Simulation summary

Mg3Ag2Bi (space group P4/mmm); r²SCAN; field gradient Vzz (Bi): -22.2 ×10²¹ V/m²; field gradient's asymmetry (Bi): 0.00; quadrupole coupling size (Bi): 227 MHz; highest NQR line (Bi): 37.8 MHz
Ba6Br5Ga (space group C2/m, no. 12); r2SCAN+rVV10; interband ε2 (0.5 eV): 11; interband ε2 (0.75 eV): 13; interband ε2 (1 eV): 10; interband ε2 (1.25 eV): 8.8; interband ε2 (1.5 eV): 6.1; interband ε2 (2 eV): 5.0
AuRh2Ti (space group P4/mmm, no. 123); r²SCAN; formation energy: -0.57 eV/atom
F8Rb2Te (space group Imm2, no. 44); r²SCAN; electron effective mass: 1.40 m_e
Ba3Cr4F20Na2 (space group P2_1/c, no. 14); r2SCAN+U shifted to the HSE06 gap; onset of direct absorption at 1 per μm: 5.66 eV; theoretical onset above band gap: 0.19 eV; onset of direct absorption at 10 per μm: 8.21 eV; direct absorption at 589 nm: 0.00 per μm; efficiency of an ideal solar cell 0.5 μm thick by direct absorption: 0.0 %
LiCaN (space group Pnma); r²SCAN; gap slope with pressure: 50.6 meV/GPa; theoretical gap slope with log volume: -3.81 eV; theoretical least direct gap slope with log volume: -3.81 eV; hydrostatic bulk modulus: 75.3 GPa
BaRhSi2 (space group Cmcm, no. 63); r²SCAN; permittivity at 633 nm (ε1): -0.74; permittivity at 633 nm (ε2): 9.3
C2H20CuLi2N6O22P6 (space group P-1, no. 2); r2SCAN+U+rVV10; mean Bader charge (H): 0.55 e